gas-phase dissociative electron attachment e⁻ + AlMe(NH2)2 → AlMe(NH2)⁻ + NH2 by CCSD(T)//ωB97X-D3(BJ) (remark: not checked against measurements) → thermochemical threshold energy at 0 K 3.62 eV
H-terminated Si(100)-(2×1) (one H per dimer atom), band of the bend of CH bonded to two C and Hf (the 6th highest in wavenumber of 6 such; 3 modes per cell) at the reacting site after the step Si-H* + HfCp(NMe2)3 → Si-Hf(C5H5)(NMe2)2* + HNMe2, 1.2 nm² per periodic cell by PBEsol (remark: not checked against measurements; the product may have lower forms) → infrared intensity (per cell, field normal to the surface) 18 km/mol
SiCl4 adsorbed on AlN(0001), with OH on three in four of the top Al atoms and H2O on the rest, coverage 1.00 per nm², intact by r²SCAN+rVV10 (remark: partly dissociated, with a bond stretched by over 18%; the slab has an unscreened polarization field; the surface is metastable, as it has a lower form; a bond of the surface opens) → net Bader charge on the adsorbate 0.10 e, vacuum level shift on adsorption 1.11 eV
gas-phase reaction Li(OMe) → LiH + HCHO by PBE0-D3(BJ) (remark: not checked against measurements; the saddle lies below the separated products) → activation enthalpy at 298 K (one step) 171.4 kJ/mol, activation entropy at 298 K and 1 bar (one step) 18 J/(mol K)
gas-phase reaction cyclo[C(CH3)(SiH3)CHCHCHCH] → MeCp + SiH3 by r²SCAN-D4//PBE0-D3(BJ) → reaction enthalpy at 298 K 246.9 kJ/mol
the reaction CHCN* → CH* + CN* on Cu(111) by harmonic transition-state theory on rev-vdW-DF2 (remark: this method missed its lab check on barriers) → log10 of the forward rate constant in s⁻¹ (200 °C) -2.1, log10 of the forward rate constant in s⁻¹ (300 °C) 0.7, log10 of the forward rate constant in s⁻¹ (400 °C) 2.6, log10 of the backward rate constant in s⁻¹ (300 °C, per site at unit coverages) 5.2
amorphous Al2O3 film surface with an areal OH density of 7.2/nm², MoO2Cl2 adsorbed on a full inhibitor layer of methanesulfonic acid (bound by MeSO3H + OH* → CH3SO3* + H2O; 3.6 per nm²), less one molecule per cell,, 1.11 nm² supercell, gas pressure 10 Pa by transition-state theory on optB88-vdW//r²SCAN+rVV10 (remark: not checked against measurements; one patch of a glass that a learned potential made; the slab has a lower form; with estimated vibrations) → log10 of the equilibrium fractional coverage by the intact molecule, ignoring reactions (400 °C) -3.9
gas-phase reaction Rh(MeCp)(chd) → Rh(cyclo[CH2CHCHCHCHCH]) + MeCpH, MeCpH: 1-methylcyclopentadiene, chd: 1,3-cyclohexadiene by optB88-vdW//PBE0-D3(BJ) (remark: the same calculation in ωB97M-V missed its lab check on main-group barriers; the saddle lies below the separated products) → activation enthalpy at 298 K (one step) 239.1 kJ/mol
gas-phase Sr(O2CH)2 fragmentation yielding Sr(O2CH) and O2CH by PBE0-D3(BJ)//ωB97X-D3(BJ) (remark: not checked against measurements) → bond dissociation energy at 0 K 5.41 eV
wurtzite AlN with Mg on 16.7% of the cation sites and Sn on 16.7% of the cation sites, stress-free, one quasi-random Al32Mg8Sn8N48 cell, single domain by r²SCAN+rVV10 (remark: not checked against measurements) → elastic constant C11 330 GPa, elastic constant C12 125 GPa, elastic constant C13 100 GPa, elastic constant C33 309 GPa, elastic constant C44 96 GPa
beta-trisilicon tetranitride in P6_3/m, No. 176, pair made of P replacing Si and P replacing Si (P_Si–P_Si), charge +1, spin 1/2, about C1 symmetry, nucleus: N with 1 P at 1.69 Å and 2 Si at 1.72 to 1.76 Å, 1.69 Å from the atom with the most spin by HSE06 (remark: this charge is never the stable one) → principal ¹⁴N hyperfine value (smallest in size) 43.3 MHz, principal ¹⁴N hyperfine value (middle in size) 44.5 MHz, principal ¹⁴N hyperfine value (largest in size) 57.0 MHz, core-polarization part of the isotropic ¹⁴N hyperfine coupling -2.89 MHz
amorphous Ga-Zn-O with Ga:Zn = 5:1, Ga atom (bonded to 4 O and 1 H; to 4 O without the defect; 2.10 Å from the defect) at interstitial H (charge -1; as H on metal; nearest metals Ga at 1.6 Å, Ga at 2.1 Å, Ga at 3.0 Å, Ga at 3.1 Å and Zn at 3.3 Å) by HSE06 on r²SCAN geometries (remark: such values missed their lab check; a learned potential made the glass; usually not the lowest form at this charge; includes a lasting rearrangement of the glass; the sign means little, as η is near 1) → quadrupole coupling C_Q of ⁷¹Ga -18.5 MHz